Calculated properties

Mg2La2Ag2SiGe3 in C2 / GGA-PBEsol / bulk modulus B_0 78 GPa
tetragonal AuLaMgGe2 in I-4m2 / r²SCAN+SOC / average DOS within approximately ±0.2 eV of the Fermi level 0.449 states/eV per atom